With PBEsol, we obtain for LuBa$_{2}$AsO$_{6}$ in Fm$\bar{3}$m a mean electronic relative permittivity of 4.612, a long-wavelength refractive index (mean over directions) of 2.147 and a birefringence (extraordinary less ordinary index) of 0.000.
With r2SCAN, we obtain for Ca6HfSe8 in Fm-3m a mean electronic relative permittivity of 5.222, a long-wavelength refractive index (mean over directions) of 2.285 and a birefringence (extraordinary less ordinary index) of 0.000.
With r2SCAN+D3(BJ)-ATM, we obtain for La$_{4}$N$_{2}$O$_{3}$ in C2/m a mean electronic relative permittivity of 5.252 and a long-wavelength refractive index (mean over directions) of 2.292.
With EV93, we obtain for ZnAg$_{2}$Cl$_{4}$ in I$\bar{4}$2m a mean electronic relative permittivity of 3.030, a long-wavelength refractive index (mean over directions) of 1.741 and a birefringence (extraordinary less ordinary index) of -0.015.